Computed values

crystal, space group, case, theory, remark, mean electron mass [electron masses]
orthorhombic Cs2CdSnTeSe3, Cmc21, -, r2SCAN meta-GGA, doubtful, 0.65
rhombohedral ordered GaTe0.5S0.5, R3m, -, rMGGAC, -, 0.26
rhombohedral ordered Ge1.5Si1.5N4, R3, uniaxially strained by +1.5% along [0001], GGA-PBEsol, -, 0.33
K2TiBr4I2, C2/m, -, WC, doubtful, 1.99
In4Hf2PbO12, P1, -, MGGAC, -, 0.33
MnTiF6, Fm-3m, -, WC, doubtful, 2.55
cubic Mg6TiO8, Fm-3m, uniaxially strained by +2% along [001], HSE06 hybrid DFT, doubtful, 2.85
rhombohedral As2SSe2, R-3m, uniaxially strained by +2.4% along [11-20], LAK, -, 0.19
cubic BaSnF6, Fm-3m, (111) in-plane biaxial strain of +0.8%, r2SCAN meta-GGA, -, 0.74
orthorhombic C10H4F2O2S, Pnma, at p = 3 GPa, rVV10, -, 2.04
monoclinic Hg2Be3Se3Te2, Cm, uniaxially strained by +2% along [010], r2SCAN meta-GGA, -, 0.15
rhombohedral CsBiSSe, R3m, (0001) in-plane biaxial strain of -0.8%, GGA-PBEsol, -, 0.19
orthorhombic BaTi2O5, Pnma, uniaxially strained by -0.8% along [010], r2SCAN meta-GGA, -, 1.98
rhombohedral ordered Sn0.5Ge0.5Sc2Se4, R3m, -, HSE06 hybrid DFT, -, 0.80
monoclinic SrCaSnPbTe4, P2/m, -, GLLB-SC, -, 0.23
monoclinic Mg3Si2GeP6, C2, -, LAK, doubtful, 0.26
WMo2Se4Te2, P3m1, +3.6% uniaxial strain along [11-20], DFT-LDA, -, 0.66
tetragonal CHN, I4mm, -, rVV10, -, 1.03
monoclinic C14H8S2, P21/c, -, SCC-DFTB+LJ (tight binding), doubtful, 5.44
rhombohedral HfSHCl, R3m, -, mTASK, -, 1.15
rhombohedral InTlF6, R-3, -, r2SCAN meta-GGA, -, 0.53
tetragonal ordered MgSe0.5S0.5, P-4m2, uniaxially strained by -3% along [100], r2SCAN meta-GGA, -, 0.27
Sn3Br4I2, P-3m1, "+2% biaxial strain in the (0001) plane, other dimensions held", r2SCAN+rVV10, -, 0.58
cubic SrHfPb2O6, F-43m, -, r2SCAN meta-GGA, -, 0.37
monoclinic Bi7SbSe12, Pm, -, r2SCAN+rVV10, -, 0.41
monoclinic MgIn2Se2Te2, C2, (001) in-plane biaxial strain of -3.6%, r2SCAN meta-GGA, -, 0.18
hexagonal GeAt2, P63mc, -, DFT-LDA, -, 0.16
orthorhombic BaSrHfS4, Cmmm, -, rev-vdW-DF2, doubtful, 0.25
triclinic C26H17F2NO4, P-1, -, DFT-LDA, doubtful, 5.40
trigonal CdZn5Se2Te4, P3m1, -, r2SCAN meta-GGA, -, 0.12
BaAl2HfO6, P4/mmm, -, r2SCAN meta-GGA, -, 0.58
fergusonite LaNbO4, -, shear strain of +1.5% between the [100] and [010] directions, r2SCAN+D3(BJ)-ATM+SOC, -, 1.29